| Crystal | Space group | Case | Theory | Remark | Metastable (+/0) charge transition level above the VBM [eV] | Metastable (+/0) charge transition level below the CBM [eV] |
|---|---|---|---|---|---|---|
| monoclinic HfO2 | P21/c | Ca on Hf's site next to Ta on Hf's site | DFT-HSE06 | the host may rearrange around Ca_Hf–Ta_Hf(+1) | 1.26 | 4.43 |